{"formula": "Fe6Co5Ni", "sg": "P-3m1", "case": "(10-10) surface, 10.3 Å film", "xc": "SOGGA", "WF [eV]": 4.31}
{"formula": "Sr2PdIn2Sn4", "sg": "I4/mmm", "case": "(101) surface, 22.7 Å film", "xc": "r2SCAN+D3(BJ)-ATM", "WF [eV]": 3.82}
{"formula": "(11-20)-oriented BaPdGe2 surface", "sg": "R-3m, #166", "case": "12.8 Å thick layer", "xc": "HSE06", "WF [eV]": 3.35}
{"formula": "PtSi", "case": "(101) surface slab, t ≈ 8 Å, outermost Pt atoms replaced with Pd", "xc": "optB86b-vdW", "WF [eV]": 4.70}
{"formula": "TaV4Mo5", "sg": "P4/mmm", "case": "(101) surface, 9.0 Å film", "xc": "LDA", "WF [eV]": 3.66}
{"formula": "(10-10)-oriented Be2Ru surface", "sg": "P63/mmc, #194", "case": "11.2 Å thick layer", "xc": "r2SCAN+SOC", "WF [eV]": 4.61}
{"formula": "(100)-oriented LaRhSn2 surface", "sg": "Cmcm, #63", "case": "11.3 Å thick layer", "xc": "HSE06", "WF [eV]": 3.74}
{"formula": "(11-20)-oriented Ti2Ni3Si4 surface", "sg": "P-3m1, #164", "case": "3.8 Å thick layer", "xc": "HSE06", "WF [eV]": 4.40}
{"formula": "(110)-oriented Cr3Si4 surface", "sg": "I4/mmm, #139", "case": "10.7 Å thick layer", "xc": "r2SCAN+rVV10", "WF [eV]": 4.51}
{"formula": "(100)-oriented LaZnAs2 surface", "sg": "P4/nmm, #129", "case": "8.1 Å thick layer", "xc": "PBEsol", "WF [eV]": 3.86}
{"formula": "ZrVAg", "sg": "P4/nmm", "case": "(101) surface, 11.8 Å film", "xc": "HSE06", "WF [eV]": 3.87}
{"formula": "BaCuSe2", "case": "(001) surface slab, thickness ≈ 9 Å, indices referred to the ordered cell, S substituted for the outermost Se", "xc": "TM", "WF [eV]": 4.60}
{"formula": "(001)-oriented Fe5Co6Si surface", "sg": "Immm, #71", "case": "17.7 Å thick layer", "xc": "PBEsol", "WF [eV]": 5.04}
{"formula": "CaScCu2Ga2", "sg": "P-3m1", "case": "(11-20) surface, 4.3 Å film", "xc": "TASK", "remark": "doubtful", "WF [eV]": 3.27}
{"formula": "(10-10)-oriented ReO3 surface", "sg": "P6/mmm, #191", "case": "12.3 Å thick layer", "xc": "r2SCAN", "WF [eV]": 6.67, "measured": "ReO3 (Pm-3m): work function = 6.75 eV (film, polycrystalline)"}
{"formula": "(110)-oriented Zr6N5 surface", "sg": "C2/m, #12", "case": "4.6 Å thick layer", "xc": "PBEsol", "WF [eV]": 3.43}
{"formula": "(110)-oriented Mg2Pd3Zn surface", "sg": "P4/mmm, #123", "case": "8.4 Å thick layer", "xc": "LDA", "WF [eV]": 4.03}
{"formula": "Rh8Pt", "case": "(110) surface slab, ~11 Å thick ({100} of the parent cubic lattice), outermost Rh replaced by Au", "xc": "optB88-vdW", "WF [eV]": 5.63}
{"formula": "La2Pd6P", "case": "(0001) surface slab, thickness ≈ 11 Å, indices referred to the ordered cell, Ni substituted for the outermost Pd", "xc": "PBEsol", "WF [eV]": 3.71}
{"formula": "(100)-oriented Pd4Au3Al surface", "sg": "I4/mmm, #139", "case": "8.2 Å thick layer", "xc": "r2SCAN", "WF [eV]": 4.97}
{"formula": "(110)-oriented YScRuAg surface", "sg": "P4mm, #99", "case": "4.7 Å thick layer", "xc": "optB88-vdW", "WF [eV]": 3.06}
{"formula": "(111)-oriented K2IrBr6 surface", "sg": "Fm-3m, #225", "case": "5.9 Å thick layer", "xc": "r2SCAN+SOC", "WF [eV]": 5.92}
{"formula": "(001)-oriented Ta4NbC5 surface", "sg": "I4/m, #87", "case": "6.7 Å thick layer", "xc": "HSE12s", "WF [eV]": 3.52}
{"formula": "(11-20)-oriented Ti2PtAgAl2 surface", "sg": "P-6m2, #187", "case": "6.6 Å thick layer", "xc": "r2SCAN", "WF [eV]": 4.73}